First-principles data

intermetallic RhIn₃ (P4₂/mnm, No. 136) | RPBE (remark: on (111)) | double layer's capacitance in RPBE: 20.0 μF/cm² | potential of zero charge in RPBE: -0.77 V
NiZnGa4 (I4/mcm) | RPBE (remark: on (110)) | double layer's capacitance in RPBE: 16.6 μF/cm² | potential of zero charge in RPBE: -0.59 V
CuAu (Imma) | RPBE (remark: on (1 1 10)) | double layer's capacitance in RPBE: 14.8 μF/cm² | potential of zero charge in RPBE: 0.05 V
In2Sn5Bi2 (C2/m) | RPBE (remark: on (100)) | double layer's capacitance in RPBE: 18.0 μF/cm² | potential of zero charge in RPBE: -0.94 V
platinum bismuth antimonide (PtBiSb) (P2₁3, No. 198) | RPBE (remark: on (100)) | double layer's capacitance in RPBE: 15.5 μF/cm² | potential of zero charge in RPBE: -0.46 V
intermetallic HfPd₄Au₄ (I4/mmm, No. 139) | RPBE (remark: on (110)) | double layer's capacitance in RPBE: 14.4 μF/cm² | potential of zero charge in RPBE: 0.00 V
nickel rhodium germanide (Ni₃RhGe₈) (Pm3̄m, No. 221) | RPBE (remark: on (111)) | double layer's capacitance in RPBE: 15.3 μF/cm² | potential of zero charge in RPBE: -0.39 V
thallium bismuth telluride (Tl₂BiTe₃) (Immm, No. 71) | RPBE (remark: on (001)) | double layer's capacitance in RPBE: 14.9 μF/cm² | potential of zero charge in RPBE: -0.19 V
Pd3Pb2S2 (R-3m) | RPBE (remark: on (0001)) | double layer's capacitance in RPBE: 15.1 μF/cm² | potential of zero charge in RPBE: -0.56 V
L12 Pd3Au (Pm-3m) | RPBE (remark: on (111)) | double layer's capacitance in RPBE: 14.3 μF/cm² | potential of zero charge in RPBE: 0.43 V
intermetallic Pt₂Au (P3̄m1, No. 164) | RPBE (remark: on (0001)) | double layer's capacitance in RPBE: 13.8 μF/cm² | potential of zero charge in RPBE: 0.71 V
palladium boride (Pd₆B) (C2/c, No. 15) | RPBE (remark: on (001)) | double layer's capacitance in RPBE: 15.8 μF/cm² | potential of zero charge in RPBE: 0.14 V
CuTeSe (P2₁3, No. 198) | RPBE (remark: on (100)) | double layer's capacitance in RPBE: 14.2 μF/cm² | potential of zero charge in RPBE: 0.04 V
Pd₄GeSb (Pnma, No. 62) | RPBE (remark: on (001)) | double layer's capacitance in RPBE: 15.4 μF/cm² | potential of zero charge in RPBE: -0.20 V
palladium sulfide (Pd₅S₂) (C2/c, No. 15) | RPBE (remark: on (100)) | double layer's capacitance in RPBE: 13.2 μF/cm² | potential of zero charge in RPBE: 0.37 V
intermetallic VNi₅Cu₂ (I4/mmm, No. 139) | RPBE (remark: on (001)) | double layer's capacitance in RPBE: 16.8 μF/cm² | potential of zero charge in RPBE: -0.39 V